Simulation summary

Q: What does Eliashberg theory (on r2SCAN's linear response, with PBEsol's spin-orbit correction) give for Hf3NbAl2C2 (P3m1, No. 156)?
A: The r2SCAN electronic specific heat coefficient γ, including any spin-orbit correction is 7.20 mJ/(mol K²), the anisotropic Migdal–Eliashberg critical temperature T_c (r²SCAN, SOC-corrected where applicable) is 0.0 K, the λ_ep is 0.26, the T_c (iso. Eliashberg, r2SCAN, incl. any SOC correction) is 0.0 K, the product λ⟨ω²⟩ of EPC constant and mean square phonon frequency in r2SCAN, with any SOC correction is 281 meV² and the electron-phonon-coupling-weighted log-average phonon energy is 23.6 meV.

Task: estimate the r2SCAN meta-GGA result for La2GeCl2 (P-3m1, No. 164).
Answer: crystallographic density D_x 4.59 g/cm3, formation energy with respect to competing phases -15 meV/atom and E_coh per atom 4.85 eV/atom

Task: estimate the r2SCAN meta-GGA result for a (001) slab of Fe2Ni5Ga (Fmmm, No. 69).
Answer: work function Φ 4.65 eV

Q: What does r2SCAN meta-GGA give for a (010) slab of Sr3TiNb4O15 (Pc, No. 7)?
A: The surface energy σ is 1.08 J/m^2.

Q: What does HSE06 hybrid DFT give for BeSiSb2 (I-42d, No. 122)?
A: The theoretical minimum direct band gap is 1.33 eV.

Q: What does r2SCAN meta-GGA give for Th2PtAs2 (P63/mmc, No. 194)?
A: The E_p,mid/E_p,max of the three principal plasma energies is 1, the α_sol (flat surface) is 52 %, the daylight transmittance at a film thickness of 10 nm is 38 %, the Q_LSP (−ε′/ε″) at 633 nm is 0.00, the R(633 nm) is 41 % and the polarization contrast in reflectance at 633 nm is 3 points.

Q: What does r2SCAN meta-GGA give for tricalcium tungstate (Ca3WO6) (P21/c, No. 14)?
A: The crystallographic density D_x is 5.18 g/cm3, the formation energy with respect to competing phases is 8 meV/atom and the E_coh per atom is 6.19 eV/atom.

Task: estimate the r2SCAN meta-GGA result for MgTi4C3 (R-3m, No. 166).
Answer: v_F (rms) 2.81 10⁵ m/s, ħω_p,a 2.80 eV, plasma frequency along the b axis 2.80 eV and c-axis plasma frequency 2.25 eV

Task: estimate the r2SCAN meta-GGA result for Sc2InN (P63/mmc, No. 194).
Answer: line resistivity at 8 nm linewidth and 300 K (square cross-section, r2SCAN with any spin-orbit coupling correction) 24.7 uOhm cm, electron transport relaxation time τ_tr at 300 K (Drude model, r2SCAN, incl. any SOC correction) 12.1 fs, phonon-limited resistivity at 77 K from the Ziman formula (r2SCAN, including any spin-orbit correction) 2.79 uOhm cm, Drude plasma energy at the r2SCAN level, with any correction for the spin-orbit interaction 4.33 eV, temperature coefficient of the phonon-limited resistivity at 300 K 0.396 % per K and resistivity anisotropy ρ_max/ρ_min (r2SCAN, with any spin-orbit correction) 4.98

Task: estimate the r2SCAN+rVV10 result for RbNbCl6 (C2/c, No. 15).
Answer: G 9 GPa and Young modulus 24 GPa

Q: What does HSE06 hybrid DFT give for CaNb2O6 (Pbcn)?
A: The E_f is -2.97 eV/atom.
In experiments on it, the formation enthalpy is -2675.2 kJ/mol, or -3.0807 eV/atom (298 K).

Q: What does DFT (PBEsol) give for C49 titanium disilicide?
A: The net magnetization is 0.00 Bohr magnetons per atom.

Q: What does r2SCAN meta-GGA give for a (11-23) slab of C14 TaCr2 (spin-paired calculation)?
A: The surface energy σ is 3.60 J/m^2.

Q: What does r2SCAN, quasi-harmonic to first order give for TiNb2C2 (R-3m, No. 166)?
A: The r2SCAN-calculated average linear thermal expansivity at T = 300 K is 5.07 10⁻⁶/K, the mean linear CTE (300–1000 K, r2SCAN) is 6.2 10⁻⁶/K, the r2SCAN-calculated mean Grüneisen constant at 300 K is 1.41 and the constant-volume thermal pressure coefficient at 300 K from the r2SCAN functional is 3.51 MPa/K.

Task: estimate the r2SCAN meta-GGA result for a (11-1) slab of CuGaSeS (Cc, No. 9).
Answer: surface energy σ 0.49 J/m^2

Q: What does r2SCAN+U give for Ni2Mo3O8 (P63mc, No. 186)?
A: The G is 63 GPa and the Young modulus is 170 GPa.